First-principles data

r2SCAN ΔSCF on r2SCAN+rVV10 geometries gives a surface Ru atom (bonded to 6 Al and 4 Ru, and to C and O of the adsorbate; 0.2 Å above the adsorbate-free surface's top heavy atom) beside intact adsorbed CO2 on clean RuAl(110) (coverage 1.00 per nm²) (remark: its lab check passed, but had no case like this) a core-level Ru 3d5/2 binding-energy shift (relative to the substrate's own line) of 0.45 eV, an initial-state part of the Ru 3d5/2 shift (relative to the substrate's own line) of 0.49 eV and a final-state (screening) part of the Ru 3d5/2 shift (relative to the substrate's own line) of -0.04 eV.